Calculated properties

ordered GaTe0.5Se0.5 (Pnma, orthorhombic), ultrathin sheet, 2-layer stack | rVV10 | ionization potential (IP): 5.27 eV
V2Pt3S3Se7 (Cm), sheet, 2 layers | HSE06+D3(BJ) (remark: doubtful) | ionization potential (IP): 5.85 eV
copper molybdate-III (001) surface, film thickness 17.4 Å | r²SCAN (remark: not the ground state) | ionization potential (IP): 6.83 eV
ordered Mg0.8Zn0.2Se (11-20) surface (R3m, rhombohedral), film thickness 6.2 Å | HSE | ionization potential (IP): 6.53 eV
Ag2ZnSiO4 (100) surface (I-4, tetragonal), film thickness 12.4 Å | LDA | ionization potential (IP): 6.48 eV
SrAu2SiSe4 (100) surface (I222, orthorhombic), film thickness 13.1 Å | HISS | ionization potential (IP): 6.32 eV
CsHSe (11-20) surface (R3m, rhombohedral), film thickness 11.2 Å | LDA | ionization potential (IP): 4.18 eV
Sr6S5Se (C2/m), (010) surface, 12.7 Å film | r²SCAN+rVV10 | ionization potential (IP): 4.24 eV
VOF3 (vanadium oxytrifluoride) (P2_1/c, monoclinic), ultrathin sheet, layer count 1 | r²SCAN | ionization potential (IP): 10.25 eV
WMoS3Se, ultrathin sheet | WC (remark: doubtful) | ionization potential (IP): 5.93 eV
RhPCl2, As incorporated on the P sublattice in a sheet, 1 of 9 replaced | r²SCAN (remark: doubtful) | ionization potential (IP): 7.32 eV
GaTe (gallium telluride) (R-3m, rhombohedral), ultrathin sheet, 3-layer stack | HSE06+D3 | ionization potential (IP): 5.14 eV [experiment: GaTe (C2/m): ionisation energy = 4.95 eV]